First-principles data

Crystal, Symmetry, System, Theory, Remark, Result
BaMnS2O8, R-3, "neutral O vacancy (3-fold site), 36-atom cell", r²SCAN, -, total spin moment m_s of the cell 15 μB; largest on-site spin moment 4.419 μB
ordered Sr0.75Ca0.25S, "P4/mmm, #123", "N replacing S (next to 6 Sr), 1 in 16", r2SCAN+D4, -, total spin moment m_s of the cell 1 μB; largest on-site spin moment 0.869 μB
CaCu2Zn9, "P6/mmm, #191", "neutral Zn vacancy defect (8-fold site), 36-atom cell, from the pure elements", HSE, doubtful: it includes the strain energy of another functional's geometry, E_form 0.95 eV
TiNb2TaC4, "P4/mmm, #123", "Zr replacing Ta, 1 in 4", GGA-PBEsol, -, electronic density of states near the Fermi level (within about 0.4 eV) 0.336 states/eV per atom
UNI, "P4/nmm, #129", "two-dimensional structure, 1 layer", LDA+U, -, ionization potential (IP) 4.93 eV
Sc8Ru2Al, "Cm, #8", "Y replacing Sc (5-fold site), 1 in 24", OFR2, "doubtful: the average over energy may be far from the value at the Fermi level itself, and can even change the other way", electronic density of states near the Fermi level (within about 0.4 eV) 0.813 states/eV per atom
Sc4FeCo3, "I4/mmm, #139", "(100) face, 10.8 Å film", HSE, -, vacuum work function 3.92 eV
Ti2Pd2Ag, "P4/mbm, #127", -, GGA-PBEsol, without LO-TO splitting, highest-frequency Γ mode without LO–TO splitting 285 1/cm
TiGe3O8, "P2/m, #10", "neutral Ge vacancy defect (site 2 of 2), 48-atom cell", r2SCANh, -, computed maximum gap around the Fermi energy 1.692 eV; computed energy gap between occupied and unoccupied states 1.692 eV; total spin moment m_s of the cell 4 μB; largest on-site spin moment 0.780 μB
MgZrGa6, "P4/mmm, #123", "neutral Zr vacancy defect, 32-atom cell, from the pure elements", r2SCAN+SOC, -, E_form 2.43 eV
FrRb2Au3Bi2, "R-3m, #166", "Ge replacing Bi, 1 in 8", GGA-PBEsol, doubtful, energy of substitution 0.54 eV
TaNbVW, "F-43m, #216", "(110) face, 6.7 Å film", PET-OMat-S (machine-learned potential), -, surface energy γ 2.40 J m-2
VW8Mo4, "R-3m, #166", -, GGA-PBEsol, -, elastic stiffness coefficient c33 475.2 GPa; elastic stiffness coefficient c44 155.7 GPa; Poisson's ratio from the Hill-averaged bulk and shear moduli 0.297; longitudinal wave velocity of the polycrystalline aggregate 5.562 km s⁻¹; polycrystalline transverse sound velocity 2.988 km s⁻¹; Debye temperature derived from elastic moduli 399.5 K
Ti2Si3, "Fmmm, #69", "As replacing Si (site 1 of 2), 1 in 18", r2SCAN+SOC, -, energy of substitution -0.02 eV
IrNiSi, "F-43m, #216", "(110) face, 7.7 Å film", HSE, -, electronic density of states near the Fermi level (within about 0.2 eV) 0.354 states/eV per atom
YGaN2, "P3m1, #156", -, PET-OMAD-S (machine-learned potential), -, ΔH_f -0.94 eV per atom
Nb2Mn3Si, P63/mmc, -, DFT-LDA, -, total magnetic moment per atom 0.43 Bohr magnetons per atom
Au4In, "I4/m, #87", "(100) face, 6.6 Å film", GGA-PBEsol, doubtful, electronic density of states near the Fermi level (within about 0.2 eV) 0.241 states/eV per atom
La3NOS2, "C2/m, #12", "Se replacing S (6-fold site), 1 in 8", DD-RSH-CAM, -, computed maximum gap around the Fermi energy 3.307 eV; computed energy gap between occupied and unoccupied states 3.307 eV
IrRh2CoAl4, "R-3m, #166", "(11-20) face, 8.3 Å film", HSE, -, electronic density of states near the Fermi level (within about 0.2 eV) 0.260 states/eV per atom
LaAgO, "P4/nmm, #129", -, MACE-MPA-0 (machine-learned potential), -, average volume per atom 21.3 Å3/atom
CsCaSbCl6, "P312, #149", -, r2SCAN+SOC, doubtful: it includes the strain energy of another functional's geometry, ΔH_f -1.88 eV per atom
ZnRhF6, "R-3, #148", "Bi replacing Rh, 1 in 4", HSE, doubtful, computed maximum gap around the Fermi energy 1.822 eV
layered perovskite Sr2Nb2O7, "Cmc21, #36", -, SOGGA11, doubtful: it includes the strain energy of another functional's geometry, ΔH_f -2.58 eV per atom